First-principles data

crystal & symmetry & theory & result \\
\hline
Pt6ZnIn & P4/mmm & r²SCAN & D$_{calc}$ 18.11 g/cm³; formation energy ΔE$_{cp}$ relative to the most competing phases 5 meV/atom; cohesive energy (E$_{coh}$) 5.12 eV/atom; total density of states (TDOS) at E$_F$ 0.80 per eV per atom \\
BaNb$_4$O$_6$ & #123 & anisotropic Eliashberg theory in r²SCAN & anisotropic Migdal–Eliashberg critical temperature T$_c$ (r²SCAN, SOC-corrected where applicable) 0.0 K \\
TlSe-type TlInS$_2$ & #140 & r²SCAN+rVV10 & bulk elastic modulus 35 GPa \\
kotoite-type Co$_3$(BO$_3$)$_2$ & - & r²SCAN & computed E$_g$ (direct) 1.51 eV \\
Lu$_2$GeI$_2$ & #166 & r²SCAN & mean atomic volume 32.0 Å^3/atom \\
cubic MgSiO$_3$ perovskite & - & G0W0@r²SCAN & computed direct QP gap (G₀W₀+SOC) 7.30 eV; computed energy of the minimum direct gap above E$_g$ in G₀W₀ with SO coupling 1.55 eV \\
Hf$_3$Ti$_2$Al$_3$ & #193 & Meep, on r²SCAN & polarization extinction ratio (PER) of the wire grid at 365 nm 24.0 dB; transmittance of the wire-grid polariser at a wavelength of 365 nm 65 % \\
Mg$_4$Mo$_2$O$_9$ & #15 & HSE06 & formation energy -2.38 eV/atom \\